{"compound": "β-Si3N4", "space_group": "P63/m", "system": "P on N's site, on the N site with 3 Si neighbours at a mean 1.74 Å, net spin 1 μB at charge -1 and 0 μB at charge -2, in a metastable form at charge -2", "method": "HSE06", "remark": "one charge is never the lowest (negative U); such values missed their lab check", "emission width at 0 K (hole capture at charge -2) [eV]": 0.75}